We ran LDA (VWN) on cubic caesium cadmium bromide (constrained to the CsGeBr3 lattice) and found that its electron effective mass is 0.12 electron masses. When SrPbTi2O6 (P4/mmm) (+1% biaxial strain in the (001) plane) is calculated with DFT (PBE) (remark: doubtful), the electron effective mass is 0.66 electron masses.